DFT results

gas-phase dissociative electron attachment e⁻ + ZnMe(OSiH3) → Zn(OSiH3)⁻ + CH3; B2GP-PLYP-D3(BJ)//ωB97X-D3(BJ) (remark: not checked against measurements); reaction threshold energy from thermochemistry at 0 K 1.17 eV